Q: What does optB88-vdW give for In1 S1 Se1 Ti1 [No. 160]?
A: The density of states within about 0.2 eV of the Fermi level is 0.595 states/eV per atom and the mean Fermi velocity is 3.759 10⁵ m/s.

Q: What does MS2 give for Hf2TaCN2 [I4mm]?
A: The density of states within about 0.2 eV of the Fermi level is 0.266 states/eV per atom.

Task: estimate the LDA (VWN) result for Ni2 Sn1 Ta1 [No. 225].
Answer: density of states within about 0.2 eV of the Fermi level 0.483 states/eV per atom and mean Fermi velocity 4.588 10⁵ m/s

Task: estimate the BLYP result for Sb1 Sr1 [No. 194] (same cell size and shape as CaSb) (remark: doubtful).
Answer: density of states within about 0.2 eV of the Fermi level 0.412 states/eV per atom and mean Fermi velocity 5.683 10⁵ m/s

Task: estimate the LDA (VWN) result for F6 Ti1 Y1 [No. 225].
Answer: density of states within about 0.2 eV of the Fermi level 0.875 states/eV per atom, spin polarisation near the Fermi level 100 % and largest spin moment on one atom 0.769 μB

Task: estimate the DFT (PBEsol) result for Lu2 Ni1 Zn1 [No. 225].
Answer: density of states within about 0.2 eV of the Fermi level 0.513 states/eV per atom, mean Fermi velocity 5.137 10⁵ m/s, shear modulus (Hill average) 42.10 GPa, Young's modulus (Hill average) 109.3 GPa, elastic constant C11 140.6 GPa and elastic constant C12 64.88 GPa

Task: estimate the BEEF-vdW result for Ba3 Sr1 [No. 221].
Answer: density of states within about 0.2 eV of the Fermi level 1.752 states/eV per atom and mean Fermi velocity 1.973 10⁵ m/s

Q: What does DFT (PBEsol) give for As1 Ga4 N2 P1 [No. 160] (same cell size and shape as Al4N2PAs)?
A: The density of states within about 0.2 eV of the Fermi level is 0.111 states/eV per atom.

Q: What does HSE06 hybrid DFT give for Ag1 Ga1 Sr1 Zn2 [No. 44] (same cell size and shape as SrMgZn2Ga)?
A: The density of states within about 0.2 eV of the Fermi level is 0.489 states/eV per atom.

Q: What does SCAN+rVV10 give for C5 Si3 Ti1 W1 [No. 156] (remark: doubtful: the cell's symmetry or starting geometry may have kept it from a lower structure)?
A: The density of states within about 0.2 eV of the Fermi level is 0.308 states/eV per atom.

Task: estimate the HSE06 hybrid DFT result for MgRuPdIn [F-43m] (-1.6% biaxial strain in the (111) plane).
Answer: density of states within about 0.2 eV of the Fermi level 0.302 states/eV per atom, mean Fermi velocity 7.744 10⁵ m/s, energy relative to the unstrained cell 8.099 meV/atom and mean in-plane stress, positive in tension -5.177 GPa

Q: What does DFT-LDA give for Ga1 P1 Sr1 [No. 129]?
A: The density of states within about 0.2 eV of the Fermi level is 0.240 states/eV per atom.